With OFR2, we obtain for Cu3Au-type Ni₃Sn (biaxially strained by -1% in the (001) plane) a Fermi velocity averaged over the Fermi surface of 1.514 10⁵ m/s, an energy difference ΔE with respect to the unstrained lattice of 2.106 meV atom⁻¹ and an average in-plane stress (tensile positive) of -2.953 GPa.